Computed values

r2SCAN meta-GGA gives Y2VB6 (yttrium vanadium boride) (space group #191) a magnetic moment per atom of 0.00 μB per atom.

r2SCAN meta-GGA predicts that the La-Y compound LaY3 (space group #65) has a magnetic moment per atom of 0.00 μB per atom.

r²SCAN+U predicts that CsCaPuBr6 (cesium calcium plutonium bromide) (space group #163) has a magnetic moment per atom of 0.56 μB per atom.

r2SCAN meta-GGA predicts that Mn5S6 (space group C2/m) has a magnetic moment per atom of 0.00 μB per atom.